Simulation summary

Compound; Symmetry; System; Method; Remark; E_form [eV]
MgVCo2; P4/mmm; neutral Mg vacancy, 32-atom cell, from the pure elements; r2SCAN; doubtful; 2.7